Calculated properties

formula  space group  method  calculated band gap [eV]
Cu2VS4  P-42m  rVV10  0.00
KAgZn3S2O2  Cm  GW (G0W0@PBE)  1.65
ScNbSn  P4/nmm  TM  0.00
Th4Si3GeSe4  C2/m  HISS  0.00